First-principles data

1. L12 Cu3Zn(1 1 1) slab, t_film = 6.3 Å: LDA (remark: doubtful: the k-mesh, or the interpolation on it, may be too coarse) near-Fermi-level density of states (DOS, window half-width ≈ 0.2 eV) 0.385 states/eV per atom